Relaxed structures from a DFT study of an N vacancy near the interface of pseudomorphic Al0.25Ga0.75N on GaN(0001)

They can include metastable forms and reference structures, such as a clean host or a free molecule. Learned potentials proposed many of the starting structures, and made any amorphous part.

A reaction's end (Al20Ga140H2N159, charge +1), relaxed in HSE06:
321
Lattice="12.7344 0 0 0 11.0283 0 0 0 25.7721" pbc="T T T"
H 6.958 6.979 0.199
N 9.543 1.806 0.661
N 12.723 1.841 0.708
N 3.168 1.877 0.664
N 6.355 1.855 0.714
N 7.985 4.541 0.683
N 1.584 4.607 0.711
N 11.146 4.586 0.702
N 4.795 4.665 0.727
N 3.114 7.379 0.708
N 9.591 7.355 0.681
N 12.721 7.362 0.656
N 1.57 10.126 0.71
N 7.903 10.063 0.725
N 11.116 10.102 0.707
N 4.713 10.172 0.71
Ga 1.584 0.937 1.337
Ga 7.95 0.923 1.339
Ga 11.136 0.91 1.337
Ga 4.739 0.977 1.345
Ga 9.574 3.632 1.331
Ga -0.001 3.672 1.348
Ga 3.172 3.695 1.343
Ga 8.094 6.347 1.287
Ga 1.538 6.442 1.342
Ga 11.168 6.427 1.331
H 5.652 7.775 1.251
Ga 12.715 9.191 1.335
Ga 6.37 3.691 1.355
Ga 3.145 9.215 1.36
Ga 9.534 9.182 1.353
Ga 4.595 6.443 1.45
Ga 6.265 9.352 1.452
N 7.917 6.454 3.22
N 1.581 0.93 3.292
N 4.756 0.938 3.299
N 7.948 0.928 3.292
N 11.128 0.925 3.292
N 3.171 3.687 3.295
N 6.352 3.687 3.3
N 9.538 3.682 3.284
N 12.723 3.683 3.299
N 1.567 6.444 3.297
N 11.123 6.439 3.285
N 3.167 9.201 3.309
N 9.532 9.198 3.299
N 12.718 9.194 3.29
N 4.732 6.432 3.357
N 6.347 9.232 3.359
Ga 6.356 1.845 3.941
Ga 9.541 1.846 3.939
Ga 12.721 1.844 3.936
Ga 3.163 1.852 3.946
Ga 1.576 4.605 3.941
Ga 7.945 4.604 3.922
Ga 11.131 4.6 3.933
Ga 6.339 7.37 3.936
Ga 9.531 7.36 3.921
Ga 12.71 7.361 3.943
Ga 1.569 10.122 3.939
Ga 11.131 10.116 3.936
Ga 4.759 4.585 3.965
Ga 3.138 7.373 3.974
Ga 4.735 10.14 3.975
Ga 7.96 10.131 3.963
N 3.17 1.848 5.895
N 6.357 1.846 5.891
N 9.538 1.846 5.888
N 12.722 1.844 5.888
N 1.58 4.603 5.892
N 4.763 4.598 5.905
N 7.948 4.609 5.872
N 11.131 4.602 5.883
N 3.163 7.364 5.912
N 6.355 7.359 5.882
N 9.531 7.355 5.872
N 12.717 7.359 5.891
N 1.576 10.118 5.891
N 4.756 10.122 5.912
N 7.951 10.12 5.904
N 11.129 10.115 5.887
Ga 1.577 0.927 6.534
Ga 4.763 0.934 6.543
Ga 7.949 0.93 6.538
Ga 11.131 0.925 6.53
Ga 3.168 3.683 6.541
Ga 6.361 3.683 6.534
Ga 9.539 3.686 6.525
Ga 12.721 3.682 6.53
Ga 1.572 6.438 6.541
Ga 4.762 6.441 6.534
Ga 7.945 6.441 6.531
Ga 11.125 6.438 6.526
Ga 3.163 9.203 6.549
Ga 6.355 9.199 6.534
Ga 9.541 9.193 6.532
Ga 12.72 9.198 6.533
N 1.583 0.924 8.484
N 4.768 0.927 8.49
N 7.95 0.925 8.486
N 11.133 0.923 8.481
N 3.174 3.682 8.489
N 6.362 3.682 8.485
N 9.541 3.682 8.476
N 12.725 3.681 8.484
N 1.58 6.437 8.489
N 4.767 6.439 8.484
N 7.949 6.438 8.479
N 11.131 6.438 8.477
N 3.172 9.197 8.496
N 6.358 9.195 8.483
N 9.543 9.192 8.484
N 12.725 9.195 8.483
Ga 3.174 1.843 9.126
Ga 6.36 1.843 9.128
Ga 9.544 1.844 9.12
Ga 12.725 1.841 9.123
Ga 1.583 4.6 9.127
Ga 4.767 4.601 9.124
Ga 7.953 4.601 9.124
Ga 11.132 4.601 9.12
Ga 3.174 7.355 9.127
Ga 6.359 7.357 9.123
Ga 9.542 7.354 9.124
Ga 12.723 7.357 9.121
Ga 1.579 10.116 9.129
Ga 4.769 10.116 9.127
Ga 7.95 10.114 9.123
Ga 11.135 10.114 9.123
N 3.179 1.84 11.075
N 6.363 1.838 11.08
N 9.547 1.841 11.07
N 12.73 1.837 11.076
N 1.59 4.598 11.079
N 4.769 4.599 11.078
N 7.958 4.599 11.077
N 11.136 4.599 11.074
N 3.179 7.351 11.079
N 6.363 7.354 11.073
N 9.546 7.351 11.076
N 12.729 7.354 11.072
N 1.584 10.113 11.081
N 4.774 10.113 11.079
N 7.953 10.112 11.076
N 11.14 10.113 11.076
Ga 1.589 0.923 11.718
Ga 4.769 0.922 11.718
Ga 7.958 0.922 11.715
Ga 11.137 0.922 11.715
Ga 3.18 3.676 11.717
Ga 6.364 3.679 11.706
Ga 9.547 3.676 11.716
Ga 12.73 3.678 11.704
Ga 1.585 6.436 11.716
Ga 4.774 6.436 11.717
Ga 7.953 6.436 11.717
Ga 11.14 6.436 11.716
Ga 3.18 9.192 11.706
Ga 6.364 9.19 11.717
Ga 9.547 9.192 11.704
Ga 12.729 9.19 11.717
N 1.622 0.936 13.677
N 4.745 0.935 13.677
N 7.989 0.935 13.674
N 11.113 0.936 13.674
N 3.184 3.641 13.676
N 9.551 3.64 13.674
N 0.001 3.675 13.65
N 6.367 3.676 13.653
N 1.563 6.45 13.675
N 7.929 6.45 13.676
N 11.173 6.45 13.675
N 4.806 6.45 13.677
N 0 9.155 13.675
N 3.184 9.19 13.653
N 6.367 9.155 13.676
N 9.551 9.19 13.651
Ga 0.001 1.839 14.29
Al 3.184 1.837 14.277
Ga 6.368 1.838 14.289
Al 9.552 1.836 14.274
Ga 1.591 4.593 14.289
Ga 4.777 4.594 14.291
Ga 7.958 4.593 14.29
Ga 11.145 4.593 14.288
Al 0.002 7.352 14.275
Ga 3.185 7.353 14.291
Al 6.368 7.351 14.278
Ga 9.552 7.353 14.289
Ga 1.594 10.108 14.291
Ga 4.774 10.107 14.292
Ga 7.961 10.107 14.289
Ga 11.142 10.108 14.288
N 3.188 1.835 16.173
N 9.555 1.832 16.169
N 0.005 1.869 16.247
N 6.371 1.868 16.246
N 1.567 4.575 16.247
N 4.809 4.575 16.248
N 7.933 4.573 16.248
N 11.179 4.573 16.244
N 0.007 7.35 16.17
N 6.372 7.349 16.174
N 3.189 7.384 16.249
N 9.556 7.384 16.247
N 1.627 10.089 16.248
N 4.75 10.088 16.25
N 7.992 10.088 16.247
N 11.118 10.089 16.245
Ga 1.604 0.92 16.847
Ga 4.772 0.92 16.848
Ga 7.97 0.92 16.845
Ga 11.141 0.919 16.845
Al 0.006 3.672 16.841
Ga 3.188 3.664 16.846
Al 6.37 3.671 16.839
Ga 9.558 3.662 16.84
Ga 1.591 6.434 16.845
Ga 4.787 6.434 16.847
Ga 7.957 6.434 16.845
Ga 11.158 6.433 16.84
Ga 0.005 9.179 16.845
Al 3.188 9.187 16.845
Ga 6.372 9.179 16.848
Al 9.556 9.189 16.838
N 0.011 3.67 18.735
N 6.371 3.666 18.733
N 3.191 9.185 18.741
N 9.559 9.19 18.731
N 1.633 0.933 18.808
N 4.75 0.931 18.81
N 7.998 0.932 18.806
N 11.12 0.931 18.804
N 3.192 3.633 18.807
N 9.564 3.627 18.798
N 1.571 6.446 18.806
N 4.817 6.447 18.811
N 7.937 6.444 18.809
N 11.19 6.444 18.798
N 0.009 9.148 18.805
N 6.374 9.146 18.811
Ga 0.008 1.84 19.404
Al 3.191 1.833 19.407
Ga 6.374 1.838 19.405
Al 9.56 1.828 19.401
Ga 1.594 4.586 19.404
Ga 4.79 4.584 19.401
Ga 7.963 4.572 19.384
Ga 11.16 4.584 19.397
Al 0.013 7.348 19.4
Al 6.377 7.346 19.403
Ga 3.192 7.355 19.404
Ga 9.571 7.359 19.383
Ga 1.606 10.102 19.405
Ga 4.775 10.101 19.405
Ga 7.975 10.101 19.401
Ga 11.146 10.101 19.402
N 3.193 1.835 21.302
N 9.56 1.821 21.295
N 7.941 4.545 21.342
N 0.019 7.348 21.292
N 6.386 7.341 21.309
N 9.583 7.39 21.34
N 0.009 1.868 21.366
N 6.376 1.865 21.37
N 1.572 4.571 21.368
N 4.819 4.57 21.369
N 11.188 4.567 21.359
N 3.198 7.385 21.372
N 1.635 10.086 21.369
N 4.753 10.084 21.374
N 7.999 10.082 21.369
N 11.121 10.083 21.365
Ga 4.788 6.426 21.949
Ga 8.005 6.405 21.886
Ga 1.607 0.919 21.966
Ga 4.775 0.92 21.967
Ga 7.975 0.915 21.967
Ga 11.147 0.913 21.963
Ga 9.57 3.649 21.952
Al 0.012 3.668 21.964
Ga 3.193 3.663 21.968
Al 6.378 3.666 21.961
Ga 1.596 6.43 21.963
Ga 11.173 6.427 21.95
Ga 0.01 9.176 21.962
Al 3.19 9.187 21.97
Ga 6.377 9.182 21.951
Al 9.563 9.184 21.959
N 8.013 6.399 23.825
N 1.635 0.939 23.928
N 4.747 0.933 23.929
N 7.992 0.92 23.935
N 11.117 0.926 23.924
N 3.201 3.645 23.934
N 9.574 3.609 23.913
N 0.015 3.67 23.861
N 6.374 3.672 23.864
N 11.206 6.439 23.911
N 1.576 6.451 23.924
N 4.839 6.457 23.944
N 0.006 9.147 23.924
N 6.374 9.121 23.948
N 3.189 9.189 23.869
N 9.552 9.182 23.861
Al 6.466 7.292 24.316
Ga 0.004 1.838 24.524
Al 3.188 1.843 24.534
Ga 6.37 1.838 24.527
Al 9.56 1.816 24.53
Ga 1.595 4.593 24.526
Ga 4.795 4.597 24.533
Ga 7.985 4.559 24.493
Ga 11.161 4.581 24.516
Al 0.015 7.35 24.527
Ga 9.59 7.345 24.492
Ga 3.189 7.362 24.526
Ga 1.595 10.11 24.526
Ga 4.767 10.105 24.528
Ga 7.965 10.09 24.532
Ga 11.143 10.099 24.523
